Calculated properties

the gas-phase oxidative addition Ru(C2H5)Cp(CO) + HI → RuH(C2H5)CpI(CO) by ωB97X-D3(BJ) (remark: a species has a lower, rearranged form) → interatomic distance of the former I–H bond in the product 2.55 Å, MBO of the broken I–H bond in the product 0.04, Ru-I distance in the product (new bond) 2.66 Å, BO_Mayer(Ru–I) of the new bond in the product 0.90, Ru-H distance in the product (new bond) 1.57 Å, BO_Mayer(Ru–H) of the new bond in the product 0.75
gaseous InEt(hmds)⁺, singlet, cation of: (bis(trimethylsilyl)amido)(ethyl)indium by ωB97X-D3(BJ) → ZPE correction 8.038 eV
W(110) with 3.5×10¹⁴ cm⁻² F adsorbed on the terrace, etch step *WO + *F → WOF(g) (the W is an adatom, and takes F from the terrace), 1.13 nm² cell by RPBE//r2SCAN+rVV10 (remark: not checked against measurements; a higher saddle may lie on the way; the open-shell product is less sure; the saddle may be that of another motion) → Ea,overall (largest rise from any state to a later one, incl. desorption) 5.06 eV
Ru(0001) fully covered with fcc-site H, C atom (in C5H9N2, which has no bond to the surface; bonded to H and 2 N) of reacted 1,3-dimethylimidazol-2-ylidene (turned into C5H9N2 (with H from the slab, with no bond to the surface)), coverage 0.99 per nm² by r2SCAN ΔSCF on r2SCAN+rVV10 geometries (remark: not checked against measurements; other products may be lower) → initial-state part of the C 1s shift (relative to C bonded to 2 N in gaseous IMe, after adding the adsorbate-free surface's work function) 5.06 eV
alpha-GaN, Si interstitial (Si(i)), charge +4, no free-carrier scattering, 1e20 defects/cm³, averaged over directions by PBEsol (partly with r2SCAN force constants) + T-matrix and Boltzmann transport (remark: the same calculation in r2SCAN missed its lab check on dopants that give free carriers; the defect's scattering is probably a little low) → lattice thermal conductivity suppression (1 − κL/κL,0) at room temperature 65 %, increase in inverse thermal conductivity at room temperature 8.3 m K/kW
two-atom system of uncharged Zn and Nb in free space, lowest electronic state found by scalar-relativistic r2SCAN → highest occupied molecular orbital (HOMO) energy at r = 1.3 Å -3.55 eV, highest occupied molecular orbital (HOMO) energy at r = 1.4 Å -4.03 eV, highest occupied molecular orbital (HOMO) energy at r = 1.5 Å -4.02 eV, highest occupied molecular orbital (HOMO) energy at r = 1.6 Å -4.03 eV, highest occupied molecular orbital (HOMO) energy at r = 1.8 Å -3.69 eV, highest occupied molecular orbital (HOMO) energy at r = 2 Å -3.50 eV
sublimation 1/2 Ga2(mmp)2Cl4(s) → GaC5Cl2H11O2(g), molecular crystal, space group P21/c, 2 formula units per primitive cell by rev-vdW-DF2 (remark: this method missed its lab check on differences between like compounds; probably too high, as the crystal has no thermal expansion or disorder) → sublimation entropy ΔS_sub at 298 K and 1 bar 226 J/(mol K)
the gas-phase addition MoOCl4 + SiH4 → MoH(SiH3O)Cl4 by PW6B95-D3(BJ) on a saddle from the learned potential OrbMol-v2 (remark: not checked against measurements; DFT didn't confirm this saddle) → electronic energy of the singlet transition state relative to the separated reactants 106.5 kJ/mol
bare Mo(110), reaction C3H7Si* → C3H7* + Si* at a full inhibitor layer of trichloro(propyl)silane (bound by Si(nPr)Cl3 → SiC3H7* + 3 Cl*; 2.0 per nm²), 1.54 nm² cell by optB88-vdW//r2SCAN+rVV10 (remark: r2SCAN+rVV10 missed its lab check on layers' densities and losses; other bonds change too; the products may lie far above their lowest places) → reaction energy to the adsorbed products 1.38 eV
Re on Al(111) in pseudomorphic registry, 2 monolayers by r2SCAN+rVV10 → WF 5.09 eV, nearest-neighbour distance between first-layer atoms and substrate Al atoms 2.70 Å, layer-resolved Hirshfeld spin moment per atom of the top layer, absolute value 0.00 Bohr magnetons, surface d-band center vs. EF, top layer -0.48 eV
monolayer H-WTe2 on a polar monolayer of α-In2Se3, 2×2 on √3×√3 cells, rotated by 30°, the polar layer strained to fit, the polar layer's dipole towards H-WTe2, which lies on its fourfold side by rev-vdW-DF2 (remark: not checked against measurements) → valence band offset (H-WTe2's edge minus the polar layer's) 0.326 eV, valence band edge of H-WTe2 relative to the vacuum below the polar layer -6.179 eV, conduction band offset (H-WTe2's edge minus the polar layer's) 0.559 eV, conduction band edge of H-WTe2 relative to the vacuum below the polar layer -5.048 eV
fragmentation pathway [IF5]⁺ → IF4 + [F]⁺ (gas phase) by ωB97M-V//ωB97X-D3(BJ) (remark: not checked against measurements) → D(0 K) 8.57 eV
interstitial O in amorphous In-Ga-Zn-O with an In:Ga:Zn atomic ratio of 1:4:1, at a site where it rests at charge 0 as a peroxide ion, with O bonded to Ga at 1.92 Å, Ga at 1.95 Å, and O bonded to Zn at 2.07 Å, In at 2.25 Å by DD-PBE0 (remark: a learned potential made the glass; not checked against measurements, and a related check on crystals missed; a single hole may be bound too weakly; one site in one model) → (0/−) thermodynamic transition level below the conduction band edge 1.68 eV, (−/2−) thermodynamic transition level below the conduction band edge 2.02 eV, (0/−) thermodynamic transition level above the valence band edge 2.66 eV, (−/2−) thermodynamic transition level above the valence band edge 2.32 eV
the reaction CCHCHCC(C)O* → CHCHCC(C)O* + C* on Ir(211) by harmonic transition-state theory on r2SCAN+rVV10//rev-vdW-DF2 (remark: the same calculation in rev-vdW-DF2 missed its lab check on barriers) → log10 of the forward rate constant in s⁻¹ at 200 °C 1.1, log10 of the forward rate constant in s⁻¹ at 300 °C 3.3, log10 of the forward rate constant in s⁻¹ at 400 °C 4.8, log10(k_rev/s⁻¹) at 300 °C, per site at unit coverages 1.9
Hf0.5Zr0.5O2:Sc (Pca2₁, 18.8% cation-site substitution, 4.69% of O sites vacant for charge balance), stress-free, one quasi-random Hf13Zr13Sc6O61 cell, single domain, axis 1 the long one and 3 along the polarization as counted from fluorite by r2SCAN+rVV10 (remark: not checked against measurements; the polar phase is strongly distorted; a more distorted form of the stress-free polar phase is lower; functionals disagree widely) → d33,f with in-plane substrate clamping, along c 0.38 pm/V
gas-phase dissociative electron attachment e⁻ + SnMe3Cl → SnMe3⁻ + Cl by B2GP-PLYP-D3(BJ)//ωB97X-D3(BJ) (remark: not checked against measurements) → Eth (thermochemical, 0 K) 2.68 eV
4H-SiC in P6_3mc, no. 186, C–B complex (C(i)–B(C)), 4H polytype, charge 0, spin 1/2, on the quasi-cubic site of C, about Cs symmetry, nucleus: C with 4 Si at 1.85 to 1.89 Å, 2.8 Å from the atom with the most spin, mean of 2 alike by HSE06 (remark: this charge is never the stable one) → isotropic ¹³C hyperfine coupling constant 18.8 MHz, b(¹³C) (where A∥ = a + 2b) 1.81 MHz, N↑ − N↓ in the atom's Voronoi cell 0.019 electrons, s-projected spin magnetization within the atom's PAW sphere 0.003 electrons, local p-channel spin population (PAW-sphere projection) 0.008 electrons
Hf2Si in I4/mcm, no. 140, vacant Si site (Va(Si)) by r2SCAN + dilute-defect thermodynamics (remark: this method missed its lab check on diffusion in compounds) → apparent defect formation energy at 300 °C, stoichiometric composition 2.70 eV, E_f^eff (300 °C, 0.2 at.% excess Hf) 0.08 eV, E_f^eff (300 °C, 0.2 at.% excess Si) 4.50 eV
organosilicate glass (SiCOH) with CH3/Si = 2/3 (Si27C18O45H54 model), reaction Si-CH3 + NH3 → Si-NH2 + CH4 of one molecule with one Si-CH3 bond, at one 1.83 Å bond picked for a low transition state, with the attacked Si bonded to 3 O and 1 C, and the leaving C to 3 H and 1 Si at angles of 110°, 110° and 112° to the bond by r2SCAN+rVV10 (remark: this method missed its lab check on reaction energies; the glass is a bond-switching model) → ΔEr (free gas + empty glass → reacted glass + free gaseous byproduct, < 0 if favorable) -0.74 eV
the gas-phase ion-pair formation e⁻ + Ga(O2CH)2 → Ga(O2CH)⁺ + O2CH⁻ + e⁻ by CCSD(T)//ωB97X-D3(BJ) (remark: not checked against measurements) → Eth (thermochemical, 0 K) 8.26 eV
non-crystalline In-Zn oxide of metal composition In:Zn = 1:1, In atom (neighbours O at 2.13, 2.16, 2.27 and 2.28 Å; H at 1.79 Å; nearest metal Zn at 3.11 Å; 1.79 Å from the defect) at an O vacancy holding one H (charge +1; as H on metal; the missing O was bonded to 2 In and 1 Zn; nearest metals In at 2.0 Å, Zn at 2.1 Å, In at 2.2 Å, In at 3.1 Å and Zn at 3.7 Å) by LAK ΔSCF on r2SCAN geometries (remark: not checked against measurements; a learned potential made the glass; without the cell's charged background, about 0.2 eV higher per unit of positive charge) → ΔBE(In 3d) relative to the In mean in the defect-free film 0.65 eV
MgO (100) surface, no adsorbates, reaction MgCl2* + TMEDA(g) → MgCl2(TMEDA)* (TMEDA = tetramethylethylenediamine) at a top Mg atom (originally bonded to 5 O), 1.41 nm² cell by rev-vdW-DF2//r2SCAN+rVV10 (remark: not checked against measurements; a state may be metastable) → reaction energy of the ligand's uptake -0.85 eV
gas-phase reaction W(CO)5(NH3) → W(CO)5 + NH3 by a collision-limit estimate on PBE0-D3(BJ) (remark: not checked against measurements) → upper-bound log10 k(p→∞) at 200 °C, with k in s⁻¹ 2.3, upper-bound log10 k(p→∞) at 300 °C, with k in s⁻¹ 5.0, upper-bound log10 k(p→∞) at 400 °C, with k in s⁻¹ 6.8
a free-standing (110) film of 8 cation layers cut from monoclinic (P21/c) ZrO2, with 5 H2O taken up on each face per 39 Å² cell by r2SCAN+rVV10 (remark: not checked against measurements) → effective coordination number (ECN) in cation layer 1 from the surface, top and bottom averaged 6.6, effective coordination number (ECN) in cation layer 2 from the surface, top and bottom averaged 6.8, effective coordination number (ECN) in cation layer 3 from the surface, top and bottom averaged 6.7, effective coordination number (ECN) in cation layer 4 from the surface, top and bottom averaged 6.7